{"formula": "amorphous ternary oxide containing gallium and zinc in a mole ratio of 1 to 5", "case": "O atom (bonded to 2 Ga and 1 Zn; 3.14 Å from the defect) at an O vacancy (charge +2; the missing O was bonded to 1 Ga and 3 Zn; nearest metals Ga at 2.0 Å, Zn at 2.1 Å, Zn at 2.6 Å, Zn at 2.7 Å and Ga at 3.2 Å)", "xc": "r²SCAN", "remark": "such values missed their lab check; a learned potential made the glass", "¹⁷O C_Q [MHz]": 4.74, "electric-field-gradient (EFG) asymmetry η": 0.40}
{"formula": "amorphous ternary oxide containing indium and gallium in a mole ratio of 1 to 2", "case": "O atom (bonded to 1 In and 2 Ga; 2.42 Å from the defect) at interstitial H (charge -1; as H on metal; nearest metals Ga at 1.6 Å, In at 2.5 Å, Ga at 2.7 Å, Ga at 2.8 Å and In at 3.5 Å)", "xc": "r²SCAN", "remark": "such values missed their lab check; a learned potential made the glass; usually not the lowest form at this charge; includes a lasting rearrangement of the glass", "¹⁷O C_Q [MHz]": 6.57, "electric-field-gradient (EFG) asymmetry η": 0.65}
{"formula": "amorphous ternary oxide containing indium and zinc in a mole ratio of 2 to 1", "case": "O atom (bonded to 4 In; 3.13 Å from the defect) at an O vacancy (charge 0; the missing O was bonded to 3 In; nearest metals In at 1.3 Å, In at 1.7 Å, In at 3.4 Å, Zn at 3.5 Å and In at 3.5 Å)", "xc": "r²SCAN", "remark": "such values missed their lab check; a learned potential made the glass; the structure isn't a minimum in HSE06; it may ionize in a larger cell; includes a lasting rearrangement of the glass", "¹⁷O C_Q [MHz]": 2.49, "electric-field-gradient (EFG) asymmetry η": 0.55}
{"formula": "amorphous Ga-Zn oxide (Ga:Zn = 1:1)", "case": "O atom (bonded to 2 Ga and 1 Zn; 2.57 Å from the defect) at an O vacancy with one H 2.2 Å away (charge -1; as H on metal; the missing O was bonded to 2 Ga and 2 Zn; the metals nearest to the vacant site are Ga at 1.4 Å, Ga at 1.6 Å, Zn at 2.1 Å, Zn at 2.6 Å and Zn at 2.7 Å)", "xc": "r²SCAN", "remark": "such values missed their lab check; a learned potential made the glass; metals trap two of the electrons", "¹⁷O C_Q [MHz]": 4.86, "electric-field-gradient (EFG) asymmetry η": 0.79}
{"formula": "amorphous ternary oxide containing indium and zinc in a mole ratio of 1 to 3", "case": "O atom (bonded to 2 In and 2 Zn at 1.95 to 2.32 Å), melt-quench model no. 5, without defects", "xc": "r2SCAN with semicore states", "remark": "such values missed their lab check; a learned potential made the glass", "¹⁷O C_Q [MHz]": 2.69}
{"formula": "amorphous In-Ga-Zn oxide (In:Ga:Zn = 3:2:1)", "case": "O atom (bonded to 3 In, 1 Ga and 1 Zn; 3.91 Å from the defect) at interstitial H (charge +1; as a hydroxyl; nearest metals Zn at 2.3 Å, Ga at 2.4 Å, In at 2.6 Å, Ga at 3.0 Å and In at 3.0 Å)", "xc": "r²SCAN", "remark": "such values missed their lab check; a learned potential made the glass", "¹⁷O C_Q [MHz]": -2.85, "electric-field-gradient (EFG) asymmetry η": 0.86}
{"formula": "amorphous ternary oxide containing indium and gallium in a mole ratio of 1 to 5", "case": "O atom (bonded to 2 In and 2 Ga; 3.89 Å from the defect) at interstitial H (charge +1; as a hydroxyl; nearest metals Ga at 2.3 Å, Ga at 2.5 Å, In at 2.8 Å, Ga at 2.8 Å and In at 3.3 Å)", "xc": "r²SCAN", "remark": "such values missed their lab check; a learned potential made the glass; includes a lasting rearrangement of the glass; the sign means little, as η is near 1", "¹⁷O C_Q [MHz]": 2.73, "electric-field-gradient (EFG) asymmetry η": 0.96}
{"formula": "amorphous Ga-Zn oxide (Ga:Zn = 5:1)", "case": "O atom (bonded to 4 Ga; 3.60 Å from the defect) at two interstitial H from a split H2 (charge 0; as one H on metal and a hydroxyl; the metals nearest to either H are Ga at 1.6 Å, Ga at 2.4 Å, Ga at 2.5 Å, Zn at 2.8 Å and Ga at 3.0 Å)", "xc": "LAK on r2SCAN geometries", "remark": "such values missed their lab check; a learned potential made the glass", "¹⁷O C_Q [MHz]": 3.23}
{"formula": "amorphous ternary oxide containing indium and gallium in a mole ratio of 1 to 1", "case": "O atom (bonded to 2 In and 1 Ga; to 3 In and 1 Ga without the defect; 1.94 Å from the defect) at an O vacancy (charge +2; the missing O was bonded to 2 In and 1 Ga; nearest metals In at 2.1 Å, In at 2.7 Å, Ga at 3.0 Å, Ga at 3.0 Å and Ga at 3.2 Å)", "xc": "HSE06 on r2SCAN geometries", "remark": "such values missed their lab check; a learned potential made the glass; includes a lasting rearrangement of the glass", "¹⁷O C_Q [MHz]": 5.22}
{"formula": "amorphous ternary oxide containing gallium and zinc in a mole ratio of 2 to 1", "case": "O atom (bonded to 2 Ga and 1 Zn; to 3 Ga without the defect; 3.86 Å from the defect) at interstitial H (charge -1; as a hydroxyl; nearest metals Ga at 2.3 Å, Zn at 2.5 Å, Ga at 2.7 Å, Zn at 2.8 Å and Ga at 2.9 Å)", "xc": "HSE06 on r2SCAN geometries", "remark": "such values missed their lab check; a learned potential made the glass; metals trap two of the electrons", "¹⁷O C_Q [MHz]": 5.73}
{"formula": "amorphous-phase InGaZnO₄", "case": "O atom (bonded to 2 Ga and 1 Zn; 3.12 Å from the defect) at an O vacancy with one H 2.2 Å away (charge -1; as H on metal; the missing O was bonded to 1 Ga and 2 Zn; the metals nearest to the vacant site are Zn at 1.6 Å, Ga at 1.7 Å, Zn at 1.7 Å, Zn at 2.7 Å and Zn at 3.3 Å)", "xc": "LAK on r2SCAN geometries", "remark": "such values missed their lab check; a learned potential made the glass; it may ionize in a larger cell; metals trap two of the electrons, and in HSE06 such forms are almost never as stable as charge +1", "¹⁷O C_Q [MHz]": 4.25}
{"formula": "amorphous-phase Ga₂O₃", "case": "O atom (bonded to 3 Ga; 3.42 Å from the defect) at an O vacancy with one H 2.3 Å away (charge -1; as H on metal; the missing O was bonded to 3 Ga; the metals nearest to the vacant site are Ga at 1.0 Å, Ga at 1.7 Å, Ga at 3.0 Å, Ga at 3.5 Å and Ga at 3.6 Å)", "xc": "LAK on r2SCAN geometries", "remark": "such values missed their lab check; a learned potential made the glass; metals trap two of the electrons; includes a lasting rearrangement of the glass", "¹⁷O C_Q [MHz]": 5.78}